PET-OMat-S (machine-learned potential) predicts that monoclinic RuIr$_2$Co in Cm has a formation energy from the elements of 0.03 eV/atom.
LDA predicts that a (001)-oriented surface of CrB-type SrGe (18.6 Å film) has a WF of 2.97 eV.
LDA gives a (100)-oriented surface of orthorhombic Mg$_2$MnSe$_3$ in Imm2 (6.3 Å film) (remark: not the ground state) a calculated bandgap of 0.79 eV.
GGA-PBEsol predicts that a (110)-oriented surface of monoclinic Mg$_8$Pt$_2$Ni in C2/m (4.3 Å film) has a WF of 3.07 eV.
r²SCAN gives substitutional platinum on the zirconium site in a sheet of HfZrSnSe$_6$ (1 in 4) a length of lattice vector a of 6.588 Å, a thickness d from the bottommost to the topmost atom of 3.175 Å, an average bond length at the dopant site (6 nearest neighbors) of 2.536 Å and a per-atom area change ΔA/A$_0$ of -0.805 %.
PET-OMat-S (machine-learned potential) gives orthorhombic Ti$_2$MnPd$_3$Cd$_2$ in Fmmm a formation energy from the elements of -0.24 eV/atom.
rMS-RPBEl gives a (0001)-oriented surface of hexagonal Ti$_3$AsSe$_3$ in P6$_3$/m (8.8 Å film) (remark: doubtful: it includes the strain energy of another functional's geometry) a surface energy of 0.85 J/m2.
PBEsol+D3(BJ) predicts that a (110)-oriented surface of tetragonal GaGe$_2$Sb in I-42d (10.4 Å film) (remark: doubtful: it includes the strain energy of another functional's geometry) has a surface energy of 0.99 J/m2.
r2SCAN+rVV10 gives a (100)-oriented surface of tetragonal K$_3$VO$_4$ in I-42m (11.1 Å film) a calculated minimum direct energy gap of 3.708 eV.
WC gives SrCa2Zn5Ga4 in C2 a calculated bandgap of 0.00 eV.
r²SCAN gives a neutral missing platinum atom (site 3 of 7) in monoclinic Pt$_{11}$In$_5$ in P2/m (32-atom cell, Pt-rich) a formation energy of 1.01 eV.
GGA-PBEsol gives MnPt3Cu in Cmcm (remark: not the ground state; without LO-TO splitting) a highest-frequency Γ mode without LO–TO splitting of 259 cm^-1.
HSE predicts that the (100) surface of BeCN2 in I-4m2 (5.9 Å film) has a surface energy of 0.42 J/m2.
r²SCAN gives substitutional tungsten on the palladium site in cubic PdAl$_2$ in Fm-3m (1 in 16) (remark: doubtful) a ΔE$_{sub}$ of 4.07 eV.
M06-HF predicts that monoclinic MgCd$_4$SeTe$_4$ in Cm has a calculated widest DOS gap near the Fermi level E$_F$ of 6.767 eV and a calculated ε(lowest unoccupied) − ε(highest occupied) of 6.767 eV.
rMS-RPBEl gives a (100)-oriented surface of orthorhombic GdCrO$_3$ (11.0 Å film) (remark: not the ground state) a largest local spin magnetic moment μ$_{spin}$ of 6.836 μB.